Calculated properties

With r2SCAN on r2SCAN+rVV10 geometries, we obtain for a surface Rh atom (bonded to 9 Rh, and to N of the adsorbate; 0.1 Å above the adsorbate-free surface's top heavy atom) beside intact adsorbed HNEt2 on adsorbate-free Rh(111) (coverage 1.01 × 10¹⁴ cm⁻²) a Bader charge of Rh (ground state) of 0.11 e and a Bader charge of Rh (with the core hole, counting its charge) of -0.02 e.